First-principles data

Ag at the Σ19 (116)[1-10] symmetric tilt grain boundary in bcc Mo, substituting on the most compressed Mo site, one solute atom per 0.61 nm²
functional: DFT (r2SCAN)
remark: this method missed its lab check
segregation energy from a substitutional site in bulk Mo (negative if bound): -0.73 eV